DFT results

When the recoil ejection of F from the surface of hydroxylated m-HfO2(-111) (terminal OH: 2.3 nm⁻², bridging OH: 2.3 nm⁻²) plus 0.8 nm⁻² HF (kick along the outward normal to the F atom, which has 1 F-Hf bond to the surface and lies 0.16 Å below the highest atom, 1.31 nm² cell at 0 K, one trajectory after a recoil of 8.036 eV) is calculated with r²SCAN molecular dynamics, the site-projected magnetic moment of the F (atomic spheres) at 6.12 fs is 0.00 Bohr magnetons, the site-projected magnetic moment of the F (atomic spheres) at 12.89 fs is 0.00 Bohr magnetons, the site-projected magnetic moment of the F (atomic spheres) at 19.12 fs is 0.00 Bohr magnetons, the site-projected magnetic moment of the F (atomic spheres) at 27.3 fs is 0.00 Bohr magnetons, the site-projected magnetic moment of the F (atomic spheres) at 36.16 fs is 0.00 Bohr magnetons and the site-projected magnetic moment of the F (atomic spheres) at 43.66 fs is 0.00 Bohr magnetons.